Calculated properties

Formula & Space group & System & Method & Remark & Result \\
\hline
marcasite FeTe$_2$ & Pnnm, #58 & - & r²SCAN with spin–orbit coupling & The undoped crystal's own electrons and holes change the coefficient by 10 μV/K or more up to 10¹⁹ per cm³ at 600 K and up to 10²⁰ at 900 K, and the second set's often at heavier doping and lower temperature too. Those values hang on the gap, and on giving electrons and holes the same relaxation time. r2SCAN usually makes a gap too narrow & a-axis electrical conductivity per relaxation time σ/τ of the undoped material at room temperature 0.00098 ×10¹⁸ per Ω m s; a-axis electrical conductivity per relaxation time σ/τ of the undoped material at 600 K 0.15 ×10¹⁸ per Ω m s; a-axis electrical conductivity per relaxation time σ/τ of the undoped material at 900 K 1.1 ×10¹⁸ per Ω m s; intrinsic electrical conductivity in the b direction divided by the relaxation time at room temperature 0.00070 ×10¹⁸ per Ω m s; intrinsic electrical conductivity in the b direction divided by the relaxation time at 600 K 0.12 ×10¹⁸ per Ω m s; intrinsic electrical conductivity in the b direction divided by the relaxation time at 900 K 0.87 ×10¹⁸ per Ω m s \\
B2 WMo & Pm$\bar{3}$m, #221 & - & PBEsol with spin–orbit coupling & - & energy of the highest-frequency phonon mode 33 meV \\
orthorhombic perovskite NaTaO$_3$ & Pnma, #62 & - & DFT (r2SCAN) & - & ε$_∞$ 4.75; index of refraction (n) 2.18; birefringence 0.015; R (below E$_g$) 0.138; electronic polarizability 7.76 Å³ per formula unit; highest LO frequency of the IR-active modes 843 cm-1 \\
Ag$_2$MgSiSe$_3$S & Cm, #8 & free holes & r²SCAN with spin–orbit coupling & - & maximum power factor divided by relaxation time at room temperature 12 ×10¹⁰ W/(m K² s); maximum power factor divided by relaxation time at 600 K 27 ×10¹⁰ W/(m K² s); maximum power factor divided by relaxation time at 900 K 37 ×10¹⁰ W/(m K² s) \\